amorphous InGaZnO4, O atom (bonded to 1 In, 1 Ga and 2 Zn; 2.95 Å from the defect) at an O vacancy (charge 0; the missing O was bonded to 1 Ga and 2 Zn; nearest metals Zn at 1.8 Å, Zn at 2.4 Å, Ga at 3.5 Å, Zn at 3.6 Å and Zn at 3.6 Å)
functional: LAK on r²SCAN geometries
remark: such values missed their lab check; a learned potential made the glass; it may ionize in a larger cell; includes a lasting rearrangement of the glass
quadrupole coupling C_Q of ¹⁷O: -2.28 MHz